{"formula": "Al2NP", "sg": "P3m1", "case": "(11-20)-oriented surface, 12.2 Å film", "xc": "PW91", "electron affinity [eV]": 4.0}
{"formula": "B-Ta2O5", "case": "(001)-oriented surface, 8.1 Å film", "xc": "HSEsol", "IP [eV]": 9.5}
{"formula": "InGaSbAs", "sg": "P3m1", "case": "neutral As-on-Ga antisite, 36-atom cell", "xc": "DFT-HSE06", "calculated HOMO-LUMO gap [eV]": 0.000, "total magnetization of the cell [Bohr magnetons]": 0.014, "largest local spin magnetic moment μ_spin [Bohr magnetons]": 0.001}
{"formula": "HfMn3Fe3Si6", "sg": "P2", "xc": "PET-OMat-S (machine-learned potential)", "remark": "not the ground state", "θD^el [K]": 567.2}
{"formula": "wurtzite LiCl", "experiment": "LiCl (NaCl structure, Fm-3m): band gap 9.4 eV", "xc": "HSE06@PBE", "calculated electronic band gap [eV]": 7.2}
{"formula": "rock-salt KCl", "sg": "Fm-3m", "case": "(001) surface, 12.4 Å film", "experiment": "surface energy 0.11 J/m² ((001) face, extrapolated to 0 K, cleavage or contact angle)", "xc": "PBE+D3(BJ)", "remark": "doubtful: it includes the strain energy of another functional's geometry", "surface formation energy [J m⁻²]": 0.2}
{"formula": "PtPd3Ni2Si3", "sg": "Amm2", "case": "(010)-oriented surface, 21.1 Å film", "xc": "DFT-PBEsol", "work function Φ [eV]": 4.8}
{"formula": "rock-salt ScN", "sg": "Fm-3m", "case": "(110)-oriented surface, 9.6 Å film", "xc": "DFT-HSE06", "electron affinity [eV]": 2.5}